| Compound | Space group | Method | Remark | Energy of formation [eV per atom] |
|---|---|---|---|---|
| Ta3NbS10 | Pmm2 | revPBE | - | -0.70 |
| monoclinic AlGaP<sub>2</sub>O<sub>8</sub> | C2 | MACE-MPA-0+D3(BJ) (machine-learned potential) | - | -2.57 |
| tetragonal HfGeSi<sub>2</sub>O<sub>8</sub> | I-4m2 | LDA | doubtful: it includes the strain energy of another functional's geometry | -2.90 |
| MnPtCuNi5 | Pmmm | PBEsol | - | -0.04 |